| Formula | System | Functional | Remark | Log10 of the prefactor of the reaction from the adsorbed state in s⁻¹ (250 °C) | Log10 of the rate constant of the reaction from the adsorbed state in s⁻¹ (250 °C) |
|---|---|---|---|---|---|
| amorphous HfO2 with 6.7 OH per nm² | reaction O-H* + HfCpCl3 → O-Hf(C5H5)Cl2* + HCl (HfCpCl3 = trichloro(cyclopentadienyl)hafnium), 1.19 nm² cell, gas at 10 Pa | transition-state theory on r2SCAN+rVV10 | this method missed its lab check on sticking probabilities; from a constrained structure, not a true saddle; one patch of a glass that a learned potential made; with estimated vibrations | 12.5 | 1.7 |